Computed values

With r2SCAN meta-GGA, we obtain for Ba2SrAg in Cmcm, orthorhombic a strontium site moment of 0.04 μ_B.
With r2SCAN meta-GGA, we obtain for YScB4 in P6/mmm, hexagonal a worst-axis ρ_0λ of 14.7 ×10⁻¹⁶ Ω m².